1. Sc2O2Se (I4/mmm), iodine atom occupying a selenium lattice site, 1 in 5: r2SCAN a 3.649 angstrom, unit-cell edge length c 11.32 angstrom, average distance from the impurity site to the 22 nearest atoms 3.395 angstrom, relative change in volume per atom 2.153 %